rhombohedral NpH2Br in R-3m; r2SCAN+rVV10; average electron effective mass: 8.90 mₑ
LiPmS2 in R-3m; r²SCAN; average electron effective mass: 0.47 mₑ
trigonal VScLiCl6 in P-31c; r2SCAN+U; average electron effective mass: 6.20 mₑ
rhombohedral Rh3LiK2F12 in R-3m; r²SCAN; average electron effective mass: 9.00 mₑ